[r²SCAN+rVV10] SrZn2Sb2 in P-3m1: magnitude of e²qQ/h at the Zn site = 3.44 MHz, max. NQR freq. (Zn) = 1.03 MHz, electric field gradient (EFG) Vzz at antimony nuclei = -5.35 ×10²¹ V/m², (Vxx − Vyy)/Vzz at the Sb site = 0.00, magnitude of e²qQ/h at the Sb site = 70.3 MHz, max. NQR freq. (Sb) = 21.1 MHz